Calculated properties

Formula; Symmetry; Case; Functional; Remark; Net spin on the atom (in its Voronoi cell) [electrons]
monoclinic HfO2; P21/c; Se on O's site, charge -1, spin 1/2, on the O site with 3 Hf at a mean 2.08 Å, about C1 symmetry, nucleus: Hf with 7 O at 2.05 to 2.27 Å, 5.53 Å from the atom with the most spin; PBEsol on HSE06 geometries; -; 0.009
4H-carborundum; P6₃mc; Ti_Si–Cl_C, 4H polytype, charge +2, spin 1/2, on the quasi-cubic site of C and the quasi-cubic site of Si, about Cs symmetry, nucleus: Si with 3 C at 1.82 to 1.83 Å and 1 Cl at 2.28 Å, 3.9 Å from the atom with the most spin, mean of 2 alike; PBEsol on HSE06 geometries; -; 0.024
diamond cubic elemental silicon; -; Naᵢ–Pt_Si, charge 0, spin 1/2, about C1 symmetry, nucleus: Si with 4 Si at 2.33 to 2.36 Å, 3.96 Å from the atom with the most spin; PBEsol on HSE06 geometries; the ground state is unsure; 0.028